Computed values

crystal	space group	case	functional	remark	result
Ti₂PBi(11-20) surface	P6₃/mmc	slab thickness = 3.6 Å	PBEsol	-	density of states within about 0.2 eV of the Fermi level 0.750 states/eV per atom
Al₂Ir₃Mo(110) surface	P4/mmm	slab thickness = 10.2 Å	HSE06	-	density of states within about 0.2 eV of the Fermi level 0.424 states/eV per atom
In₂Ni₂Ca(010) surface	C2/m	slab thickness = 6.0 Å	r2SCAN	-	density of states within about 0.2 eV of the Fermi level 0.650 states/eV per atom
Zn₄Ca₅Sr(110) surface	P4/mmm	slab thickness = 5.2 Å	r2SCAN	doubtful	density of states within about 0.2 eV of the Fermi level 0.818 states/eV per atom
ZrPd2Ag	P4/mmm	-	v2-sregTM	-	density of states within about 0.2 eV of the Fermi level 0.389 states/eV per atom; mean Fermi velocity 5.201 10⁵ m/s
WVTaSi₆(010) surface	Fmm2	slab thickness = 15.8 Å	SCAN+rVV10	-	density of states within about 0.2 eV of the Fermi level 0.427 states/eV per atom
GaNi₂Si	P4/mmm	-	HSE06	-	density of states within about 0.2 eV of the Fermi level 0.177 states/eV per atom; mean Fermi velocity 10.49 10⁵ m/s
Sn₂Cu₂Sm(100) surface	P4/nmm	slab thickness = 4.4 Å	r2SCAN	-	density of states within about 0.2 eV of the Fermi level 1.042 states/eV per atom; spin polarisation near the Fermi level 30.99 %; largest spin moment on one atom 5.408 μB
RuV₈(110) surface	I4/mmm	slab thickness = 12.6 Å	r2SCAN+SOC	-	density of states within about 0.2 eV of the Fermi level 1.219 states/eV per atom
Ti2Nb2CN3	P4/mmm	(110) surface, 4.3 Å film	r2SCAN	-	density of states within about 0.2 eV of the Fermi level 0.606 states/eV per atom
Cr3Si4	I4/mmm	-	HSE06	-	density of states within about 0.2 eV of the Fermi level 0.229 states/eV per atom
NiLaGe₂(001) surface	Cmcm	slab thickness = 4.2 Å	HSE06	-	density of states within about 0.2 eV of the Fermi level 0.382 states/eV per atom
RuNbGe	P-6m2	-	r2SCAN	-	density of states within about 0.2 eV of the Fermi level 0.468 states/eV per atom; mean Fermi velocity 6.025 10⁵ m/s
Ca4Pt3Ag	R-3m	-	r2SCAN+SOC	-	density of states within about 0.2 eV of the Fermi level 0.265 states/eV per atom
PtCo₂Si₂	-	film with its surfaces parallel to the (100) planes, ~13 Å thick, indexed on the ordered crystal's axes, outermost Co replaced by Ir	HISS	-	density of states within about 0.2 eV of the Fermi level 0.408 states/eV per atom
Pt₄V(101) surface	I4/m	slab thickness = 9.8 Å	BEEF-vdW	-	density of states within about 0.2 eV of the Fermi level 1.132 states/eV per atom